Calculated properties

1. F2 on a fluorinated rutile TiO2(110) slab with 5.2 terminal and 5.2 bridging F per square nanometre, coverage 0.87 per nm², intact: r2SCAN+rVV10 (remark: the surface is metastable, as it has a lower form; at best metastable, as a reacted form is lower in r2SCAN+rVV10) shortest nonbonded distance from adsorbate F to surface Ti 3.65 Å, largest change in F-F bond length on adsorption 0.003 Å